Calculations on gas-phase negative ion formation via e⁻ + CF3O → CF3 + O⁻ (parent molecule: trifluoromethoxy radical) with CCSD(T)//ωB97X-D3(BJ) (remark: not checked against measurements) yield a thermodynamic energy threshold E_thr at 0 K of 2.76 eV.
Calculations on neutral loss of OH on electron ionization of gaseous MgH(OH) (products: MgH⁺ + OH + 2 e⁻) with PBE0-D3(BJ)//ωB97X-D3(BJ) (remark: not checked against measurements) yield a thermodynamic energy threshold E_thr at 0 K of 11.55 eV.
Calculations on the gas-phase ion-pair formation e⁻ + BEt2Cl → BEtCl⁺ + C2H5⁻ + e⁻ with B2GP-PLYP-D3(BJ)//ωB97X-D3(BJ) (remark: not checked against measurements) yield a thermodynamic energy threshold E_thr at 0 K of 11.10 eV.
With PBE0-D3(BJ)//ωB97X-D3(BJ), we obtain for the gas-phase dissociative electron attachment e⁻ + WO2(OH)(OtBu) → WO(OH)(OtBu) + O⁻ (remark: not checked against measurements) a thermodynamic energy threshold E_thr at 0 K of 5.60 eV.
Calculations on the gas-phase dissociative electron attachment e⁻ + TiCl3(SMe) → TiCl2(SMe) + Cl⁻ with CCSD(T)//ωB97X-D3(BJ) (remark: not checked against measurements; some of this molecule's thresholds have a large triples correction) yield a thermodynamic energy threshold E_thr at 0 K of 0.67 eV.
Calculations on gas-phase negative ion formation via e⁻ + BFI → BI + F⁻ with CCSD(T)//ωB97X-D3(BJ) (remark: not checked against measurements) yield a thermodynamic energy threshold E_thr at 0 K of 2.16 eV.
With PBE0-D3(BJ)//ωB97X-D3(BJ), we obtain for the gas-phase dissociative electron attachment e⁻ + GeMe3(NEt2) → GeMe2(NEt2) + CH3⁻ (remark: not checked against measurements) a thermodynamic energy threshold E_thr at 0 K of 3.23 eV.
With r2SCAN-D4//ωB97X-D3(BJ), we obtain for the gas-phase dissociative ionization e⁻ + Zr(NMe2)4 → Zr(NMe2)3⁺ + NMe2 + 2 e⁻ (remark: not checked against measurements) a thermodynamic energy threshold E_thr at 0 K of 8.66 eV.
With r2SCAN-D4//ωB97X-D3(BJ), we obtain for the gas-phase dissociative electron attachment e⁻ + TiClBr2 → TiClBr + Br⁻ (remark: not checked against measurements) a thermodynamic energy threshold E_thr at 0 K of 0.71 eV.
With B2GP-PLYP-D3(BJ)//ωB97X-D3(BJ), we obtain for the gas-phase ion-pair formation e⁻ + MoCl3(NEtMe) → MoCl2(NEtMe)⁺ (rearranged) + Cl⁻ + e⁻ (remark: not checked against measurements; spin-contaminated) a thermodynamic energy threshold E_thr at 0 K of 7.61 eV.
With ωB97M-V//ωB97X-D3(BJ), we obtain for the gas-phase ion-pair formation e⁻ + Fe(CO)4(PH3) → Fe(CO)4⁻ + PH3⁺ + e⁻ (remark: not checked against measurements; the double hybrid and the other functionals disagree) a thermodynamic energy threshold E_thr at 0 K of 9.05 eV.
With r2SCAN-D4//ωB97X-D3(BJ), we obtain for gas-phase negative ion formation via e⁻ + CrBr4 → CrBr3 + Br⁻ (remark: not checked against measurements) a thermodynamic energy threshold E_thr at 0 K of -0.91 eV.
Calculations on the gas-phase ion-pair formation e⁻ + SiEt → Si⁻ + C2H5⁺ + e⁻ with ωB97M-V//ωB97X-D3(BJ) (remark: not checked against measurements) yield a thermodynamic energy threshold E_thr at 0 K of 9.55 eV.
Calculations on the gas-phase dissociative ionization e⁻ + Mo(cod)(CO)4 → Mo(cod)(CO)3 + CO⁺ + 2 e⁻ (cod: 1,5-cyclooctadiene) with B2GP-PLYP-D3(BJ)//ωB97X-D3(BJ) (remark: not checked against measurements) yield a thermodynamic energy threshold E_thr at 0 K of 15.67 eV.
With CCSD(T)//ωB97X-D3(BJ), we obtain for the gas-phase ion-pair formation e⁻ + ZnH(vinyl) → ZnH⁺ + C2H3⁻ + e⁻ (remark: not checked against measurements) a thermodynamic energy threshold E_thr at 0 K of 10.74 eV.
With ωB97M-V//ωB97X-D3(BJ), we obtain for the gas-phase dissociative electron attachment e⁻ + Si(NMe2)3(OH) → Si(NMe2)3⁻ + OH (remark: not checked against measurements) a thermodynamic energy threshold E_thr at 0 K of 4.66 eV.
Calculations on the gas-phase dissociative electron attachment e⁻ + ScCl2(SH) → ScCl2⁻ + SH with CCSD(T)//ωB97X-D3(BJ) (remark: not checked against measurements; spin-contaminated) yield a thermodynamic energy threshold E_thr at 0 K of 2.48 eV.
Calculations on the gas-phase dissociative ionization e⁻ + SH(OiPr) → S(OiPr) + H⁺ + 2 e⁻ with PBE0-D3(BJ)//ωB97X-D3(BJ) (remark: not checked against measurements) yield a thermodynamic energy threshold E_thr at 0 K of 16.74 eV.
With PBE0-D3(BJ)//ωB97X-D3(BJ), we obtain for the gas-phase electron-impact dissociative ionization e + InCl(OH) → In(OH)⁺ + Cl + 2e (remark: not checked against measurements) a thermodynamic energy threshold E_thr at 0 K of 11.04 eV.
With ωB97M-V//ωB97X-D3(BJ), we obtain for the gas-phase dissociative electron attachment e⁻ + InH(NMe2) → InH⁻ + NMe2 (remark: not checked against measurements) a thermodynamic energy threshold E_thr at 0 K of 0.79 eV.
With PBE0-D3(BJ)//ωB97X-D3(BJ), we obtain for the F⁻ + Ta(OH)⁺ ion-pair channel of gas-phase TaF(OH) under electron impact (remark: not checked against measurements; a ground state's spin is unsure) a thermodynamic energy threshold E_thr at 0 K of 10.21 eV.
Calculations on the gas-phase ion-pair formation e⁻ + ScCl3(C2H4) → ScCl2(C2H4)⁺ + Cl⁻ + e⁻ with ωB97M-V//ωB97X-D3(BJ) (remark: not checked against measurements) yield a thermodynamic energy threshold E_thr at 0 K of 8.05 eV.
Calculations on the gas-phase dissociative ionization e⁻ + Hdmae → CH2NMe2⁺ + CH2OH + 2 e⁻ (parent molecule: 2-dimethylaminoethanol) with ωB97M-V//ωB97X-D3(BJ) yield a thermodynamic energy threshold E_thr at 0 K of 8.85 eV.
With B2GP-PLYP-D3(BJ)//ωB97X-D3(BJ), we obtain for neutral loss of CO on electron ionization of gaseous FeH(CO)4 (products: FeH(CO)3⁺ + CO + 2 e⁻) (remark: not checked against measurements) a thermodynamic energy threshold E_thr at 0 K of 10.36 eV.
Calculations on the H⁻ + ClCO⁺ ion-pair channel of gas-phase HCOCl under electron impact with r2SCAN-D4//ωB97X-D3(BJ) (remark: not checked against measurements) yield a thermodynamic energy threshold E_thr at 0 K of 11.52 eV.
Calculations on the gas-phase dissociative electron attachment e⁻ + SiH2(NsBu2) → SiH(NsBu2) + H⁻ with ωB97M-V//ωB97X-D3(BJ) (remark: not checked against measurements) yield a thermodynamic energy threshold E_thr at 0 K of 1.27 eV.
Calculations on the gas-phase dissociative ionization e⁻ + MoO2Cl(OH) → MoO2(OH)⁺ + Cl + 2 e⁻ with CCSD(T)//ωB97X-D3(BJ) (remark: not checked against measurements; some of this molecule's thresholds have a large triples correction) yield a thermodynamic energy threshold E_thr at 0 K of 13.17 eV.
With ωB97M-V//ωB97X-D3(BJ), we obtain for the gas-phase dissociative ionization e⁻ + GeMe3(SiH3) → GeMe2(SiH3) + CH3⁺ + 2 e⁻ (remark: not checked against measurements) a thermodynamic energy threshold E_thr at 0 K of 13.02 eV.
Calculations on the gas-phase electron-impact dissociative ionization e + ReOCl3 → ReCl3⁺ + O + 2e with CCSD(T)//ωB97X-D3(BJ) (remark: not checked against measurements; some of this molecule's thresholds have a large triples correction) yield a thermodynamic energy threshold E_thr at 0 K of 14.59 eV.
With CCSD(T)//ωB97X-D3(BJ), we obtain for the gas-phase dissociative electron attachment e⁻ + SiMe(OEt) → Si(OEt)⁻ + CH3 (remark: not checked against measurements) a thermodynamic energy threshold E_thr at 0 K of 2.69 eV.
Calculations on the gas-phase dissociative electron attachment e⁻ + ZnEt2(NMe3) → ZnEt(NMe3)⁻ (as loosely held pieces) + C2H5 with B2GP-PLYP-D3(BJ)//ωB97X-D3(BJ) (remark: not checked against measurements) yield a thermodynamic energy threshold E_thr at 0 K of 2.33 eV.
Calculations on the gas-phase ion-pair formation e⁻ + GaMe(OMe)2 → Ga(OMe)2⁺ + CH3⁻ + e⁻ with CCSD(T)//ωB97X-D3(BJ) (remark: not checked against measurements) yield a thermodynamic energy threshold E_thr at 0 K of 10.62 eV.